Computed values

## monoclinic HfSc5N4 [C2/m], (100) slab
DFT-PBEsol results
work function: 2.74 eV